{"compound": "Si4CGe3", "space_group": "P3m1", "system": "(11-20) surface, 7.4 Å film", "method": "HSE06", "remark": "doubtful: it includes the strain energy of another functional's geometry", "surface formation energy [J/m²]": 0.60}
{"compound": "BaAu3Si", "space_group": "No. 107", "system": "substitutional Li on the Au site (Li_Au) (9-fold site), 1 of 15 replaced", "method": "HSE06", "N(E) within ~0.4 eV of E_F [states/eV per atom]": 0.313}
{"compound": "Bi4S2TeSeCl4", "space_group": "No. 8", "method": "MS-PBEl", "remark": "doubtful: it includes the strain energy of another functional's geometry", "excess enthalpy over a mechanical mixture of P3m1 Bi2STeCl2 and P3m1 Bi2SSeCl2 [meV atom⁻¹]": 0.195}
{"compound": "Fe2Co", "space_group": "No. 139", "method": "HSE06", "remark": "doubtful: it includes the strain energy of another functional's geometry", "ΔH_f [eV per atom]": -0.30}
{"compound": "ordered inverse spinel magnesium orthotitanate", "system": "substitutional Sb on the Mg site (Sb_Mg) (4-fold site), 1 of 8 replaced", "method": "PBEsol", "computed energy of the lowest unoccupied state relative to the highest occupied state [eV]": 0.099}
{"compound": "ZrWO4", "space_group": "No. 141", "system": "(1 1 0) facet, thickness t = 3.5 Å", "method": "HSE06", "remark": "doubtful", "computed smallest valence-to-conduction band gap at the same k-point [eV]": 0.262}
{"compound": "Nb6WRh", "space_group": "No. 139", "system": "substitutional Ni on the Rh site (Ni_Rh), 1 of 4 replaced", "method": "HSE12s", "N(E) within ~0.4 eV of E_F [states/eV per atom]": 0.640}
{"compound": "Nb2CoPt", "space_group": "No. 123", "method": "PBEsol", "N(E) within ~0.4 eV of E_F [states/eV per atom]": 0.840}
{"compound": "fluorite-type PtSn2", "space_group": "Fm-3m", "system": "Cu substituting for Pt, 12.5% Cu", "method": "r2SCAN", "length of lattice vector a [Å]": 6.476, "average distance from the dopant site to its 8 nearest neighbors [Å]": 2.778, "relative variation of the volume per atom [%]": -0.364}
{"compound": "Ir4BiSb3Se4", "space_group": "No. 146", "method": "r2SCAN", "atomic volume [Å^3/atom]": 20.5}
{"compound": "Zr2Ru3NiSi2Ge", "space_group": "Amm2", "method": "MS1", "atomic volume [Å^3/atom]": 15.0}
{"compound": "Mg2PdSn2", "space_group": "No. 141", "system": "(0 0 1) facet, thickness t = 4.9 Å", "method": "HSE06", "remark": "doubtful", "N(E) within ~0.2 eV of E_F [states/eV per atom]": 0.482}
{"compound": "Rh4CoAl5", "space_group": "No. 123", "system": "substitutional Ni on the Co site (Ni_Co), 1 of 4 replaced", "method": "r2SCAN", "remark": "doubtful", "total magnetization of the cell [Bohr magnetons]": 2.761}
{"compound": "GaAlSb2", "space_group": "Pmm2", "system": "neutral Al-on-Sb antisite (site 1 of 6), 24-atom cell, from the pure elements", "method": "PBEsol", "remark": "doubtful", "energy of formation [eV]": 1.88}
{"compound": "Y2Pt4InGa3", "space_group": "No. 115", "system": "neutral Ga vacancy defect (Vac_Ga) (5-fold site), periodic cell with 30 atoms", "method": "r2SCAN", "N(E) within ~0.4 eV of E_F [states/eV per atom]": 0.456}
{"compound": "ZrPd2Au", "space_group": "I4/mmm", "system": "(100) surface, 6.0 Å film", "method": "r2SCAN+SOC", "work function [eV]": 4.28}
{"compound": "CaNbIr2Al", "space_group": "No. 119", "system": "substitutional Sn on the Al site (Sn_Al), 1 of 5 replaced", "method": "OFR2", "N(E) within ~0.4 eV of E_F [states/eV per atom]": 0.737}
{"compound": "Ba3Pd3Cu", "system": "thin (001)-oriented layer, approximately 15 Å thick, indexed in the ordered unit cell, with Au on the outermost Pd sites", "method": "r2SCAN", "work function [eV]": 2.26}
{"compound": "Ba2YSnO6", "space_group": "No. 225", "system": "substitutional S on the O site (S_O), 1 of 18 replaced", "method": "SevenNet-0 (machine-learned potential)", "substitution energy [eV]": 0.74}
{"compound": "antimony selenide (Sb2Se3)", "system": "substitutional Te on the Se site (Te_Se) (site 1 of 2) in a sheet, 1 of 18 replaced", "method": "LDA", "remark": "doubtful: the result may have an error that comes from the set-up or the analysis", "ionization potential [eV]": 5.05}
{"compound": "InAt3", "space_group": "No. 12", "system": "freestanding sheet, 1-layer-thick film", "method": "LDA", "remark": "doubtful: it includes the strain energy of another functional's geometry", "ΔH_f [eV per atom]": -0.50}
{"compound": "CoPdZn2", "space_group": "No. 123", "system": "(1 1 0) facet, thickness t = 4.1 Å", "method": "PBEsol", "surface formation energy [J/m²]": 1.57}
{"compound": "Ti5Si3", "space_group": "P63/mcm", "system": "Ag substituting for Si, 1 in 12", "method": "rev-vdW-DF2", "remark": "doubtful: it includes the strain energy of another functional's geometry", "substitution energy [eV]": 2.92}
{"compound": "Ag3TaSSe3", "space_group": "No. 160", "method": "PBEsol", "conduction-band effective mass [m_0]": 0.45}
{"compound": "SrCu2O3", "space_group": "Pmmn", "system": "H substituting for O (6-fold site), 1 in 24", "method": "PBEsol", "N(E) within ~0.4 eV of E_F [states/eV per atom]": 0.309}
{"compound": "Sc3InO", "space_group": "No. 221", "system": "neutral O vacancy defect (Vac_O), periodic cell with 35 atoms", "method": "HSE12s", "N(E) within ~0.4 eV of E_F [states/eV per atom]": 0.672}
{"compound": "CaP4", "space_group": "No. 14", "system": "(0 1 0) facet, thickness t = 7.7 Å", "method": "HISS", "EA [eV]": 3.37}
{"compound": "KRuTeO6", "space_group": "No. 149", "system": "neutral K self-interstitial (K_i), relative to the pure elements, supercell of 27 atoms", "method": "r2SCAN", "remark": "not the ground state", "energy of formation [eV]": -2.96}
{"compound": "SrRhZnIn", "space_group": "R3m", "method": "HSEsol", "computed band gap [eV]": 0.00}
{"compound": "PtPdNi2", "space_group": "No. 166", "method": "r2SCAN", "v_L (polycrystal) [km s⁻¹]": 4.963, "shear sound speed (polycrystalline) [km s⁻¹]": 2.632, "θ_D from the mean sound velocity [K]": 369.8}
{"compound": "Pt3S2Se2Te2", "space_group": "No. 156", "system": "substitutional P on the S site (P_S) (site 2 of 2), 1 of 8 replaced", "method": "LDA", "remark": "doubtful: it includes the strain energy of another functional's geometry", "substitution energy [eV]": -0.04}
{"compound": "Rh2Zn4GeSi", "space_group": "No. 187", "system": "(11-20) facet, thickness t = 6.1 Å", "method": "PBEsol", "computed band gap [eV]": 0.00}